Simulation summary

| formula | space group | method | result |
|---|---|---|---|
| PdRhO2 | R-3m | RPA on RPBE's orbitals, for r²SCAN's lowest face | surface energy γ (RPA) 1.42 J m⁻² |
| orthorhombic LaRhO3 | - | DFT-r2SCAN | crystal elongation from the Wulff construction 1.01; Wulff shape flatness 1.017; surface energy weighted by Wulff facet area fractions 1.54 J m⁻²; formation energy at a particle size of 5 nm -2.235 eV/atom |